Q: What does DFT (r2SCAN) give for Eu2LuS3 [P-3m1]?
A: The formation energy from the elements is -2.34 eV/atom.

Task: estimate the r²SCAN+rVV10 result for PbZr₃O₂ [C2/m, no. 12].
Answer: cell volume per atom 17.6 A^3/atom

Q: What does DFT (r2SCAN) give for Ti₅Ge [P6₃/mmc, no. 194]?
A: The cell volume per atom is 16.7 A^3/atom.

Task: estimate the r²SCAN+U+rVV10 result for manganic fluoride [P6/m, no. 175].
Answer: magnetic moment per atom 1.00 Bohr magnetons per atom

Q: What does r²SCAN+U give for Y4Co3MnO14 [R-3m]?
A: The cell volume per atom is 10.9 A^3/atom.

Q: What does hybrid DFT (HSE06) give for Be26Si3P16 [C222]?
A: The theoretical smallest direct gap is 0.82 eV.

Q: What does DFT (r2SCAN) give for Hf₂V₃FeC₂ [P4mm, no. 99]?
A: The magnetic moment per atom is 0.00 Bohr magnetons per atom.

Q: What does r²SCAN+rVV10 give for Hg2Zn3O5 [C2]?
A: The cell volume per atom is 14.1 A^3/atom.

Q: What does r²SCAN+U give for dimolybdenum pentoxide [Cccm, no. 66]?
A: The cell volume per atom is 19.9 A^3/atom.

Task: estimate the r²SCAN+rVV10 result for MgAlPO [Imm2, no. 44].
Answer: cell volume per atom 15.5 A^3/atom

Task: estimate the r²SCAN+U result for Ru2WO6 [Pmn21].
Answer: magnetic moment per atom 0.00 Bohr magnetons per atom

Task: estimate the r²SCAN+U result for Ni₂Al₆O₁₁ [P1, no. 1].
Answer: shear modulus μ 119.6 GPa and Young's modulus of elasticity 303 GPa